At the r2SCAN meta-GGA level, WCu$_{2}$Al$_{8}$ [C2/m] shows a density of 5.424 g/cm³, a mean distance to the nearest neighbour of 2.618 Å, a lattice constant a of 9.275 Å, a lattice constant b of 3.612 Å, a lattice constant c of 10.23 Å and a β of the conventional cell of 109.7 °.
According to HSE06 hybrid DFT, Ga$_{2}$B$_{4}$N$_{5}$As [P3m1] (in the Ga$_{2}$B$_{4}$N$_{5}$P lattice) has a theoretical band gap of 0.00 eV.
At the HSE06 hybrid DFT level, CaRuPb2O6 [R-3] (+3% uniaxial strain along [1-100]) shows a net magnetic moment of 0.20 μB per atom.
At the MACE-MPA-0 (machine-learned potential) level, YbMn$_{2}$Pb$_{2}$ [I4/mmm] (remark: not the ground state) shows a bulk modulus of 50 GPa.
According to DFT (PBEsol), HfFe5 [F-43m] (-1% biaxial strain in the (001) plane) has a net magnetic moment of 1.64 μB per atom.
At the PET-OMat-S (machine-learned potential) level, VMnIrRh [Pmmm] shows a bulk modulus of 205 GPa.
According to PBEsol+DMFT, Ni$_{3}$Pt$_{4}$Cu [P4/mmm] (uniaxially strained by +3% along [001], zero transverse strain) has a theoretical band gap of 0.00 eV.
At the r2SCAN meta-GGA level, Sc$_{5}$Ge$_{3}$ [P6$_{3}$/mcm] (-3% biaxial strain parallel to (0001)) (remark: doubtful) shows an energy relative to the unstrained cell of 29.80 meV/atom.
At the OFR2 level, Ca$_{4}$CdSn$_{2}$ [R-3m] shows a theoretical band gap of 0.00 eV.
At the PET-OMat-S (machine-learned potential) level, Zr$_{8}$MnNi [C2/m] (uniaxially strained by +1.5% along [010], zero transverse strain) shows an energy relative to the unstrained cell of 2.165 meV/atom and a uniaxial stress, positive in tension of 2.237 GPa.
According to HSE06+D3, CSe$_{2}$ [P4$_{2}$/mnm] (at 4 gigapascals) has a volume of 23.5 Å³ per atom.
According to HSE06 hybrid DFT, Na$_{2}$SnCl$_{4}$ [Cmmm] (in the Na$_{2}$SnBr$_{4}$ lattice) has a theoretical band gap of 3.68 eV.